r2SCAN+U gives CuMn<sub>2</sub>O<sub>5</sub>Sr (P2<sub>1</sub>/c) a largest site-resolved magnetic moment of 3.30 μ_B, a saturation magnetic polarisation J<sub>s</sub> of 0.00 T and an E(lowest non-FM order) − E(FM) of -37 meV per magnetic atom.

DFT (r2SCAN) predicts that Lu3Fe2Si2As (Cmcm) has a compression modulus of 95 GPa.

DFT (r2SCAN) gives Mn4Co4C (I4/mmm) a modulus of elasticity in shear of 107 GPa and a Young's modulus of elasticity of 271 GPa.

r2SCAN+rVV10 gives Na2AgGaBi2 (P3m1) a modulus of elasticity in shear of 15 GPa and a Young's modulus of elasticity of 40 GPa.

DFT (r2SCAN) predicts that Cr<sub>3</sub>Cs<sub>2</sub>H<sub>10</sub> (C2/m) (remark: the magnetic order is undecided) has a net spin moment of 0.27 Bohr magnetons per atom.

r2SCAN+rVV10 predicts that CrPdSe<sub>3</sub> (P2<sub>1</sub>/m) has an average volume per atom of 19.7 Å³ per atom.

DFT (r2SCAN) predicts that WGa (Pbcm) has an average volume per atom of 17.6 Å³ per atom.

DFT (r2SCAN) gives a (10-12) slab of AlFe<sub>3</sub>Nb<sub>2</sub> (P6<sub>3</sub>/mmc) a surface energy per unit area of 2.68 J/m².

r2SCAN+U+rVV10 gives alpha-chromium tetrafluoride (P4<sub>2</sub>/mnm) a compression modulus of 36 GPa.

hybrid DFT (HSE06) gives Cs2ZnSn (P3121) a computed E<sub>g</sub>^dir of 1.06 eV and a bandgap calculated with spin–orbit coupling (SOC) of 0.85 eV.

diffusion Monte Carlo on cohesion (with LDA's fixed nodes, against r2SCAN+rVV10) gives B2SF4 (C2) a change in cohesive energy on going from DFT to diffusion QMC of -0.07 eV/atom.

diffusion Monte Carlo on cohesion (with LDA's fixed nodes, against r2SCAN) predicts that BrCNa<sub>2</sub> (Immm) has a change in cohesive energy on going from DFT to diffusion QMC of 0.07 eV/atom.

r2SCAN+U gives Ni<sub>2</sub>O<sub>6</sub>SiTi (Pm) (remark: the magnetic order is undecided) a net spin moment of 0.05 Bohr magnetons per atom.

DFT (r2SCAN) predicts that Al<sub>17</sub>BeFe<sub>9</sub> (I4mm) (remark: the magnetic order is undecided) has a largest site-resolved magnetic moment of 2.93 μ_B, a saturation magnetic polarisation J<sub>s</sub> of 0.15 T and an absolute DOS spin polarization at E<sub>F</sub> of 44 %.

DFT (r2SCAN) gives CuO<sub>5</sub>Sr<sub>4</sub> (P2/m) a formation energy from the elements of -2.51 eV/atom.

DFT (r2SCAN) gives Mn<sub>2</sub>MoSi (Fm-3m) a net spin moment of 0.00 Bohr magnetons per atom.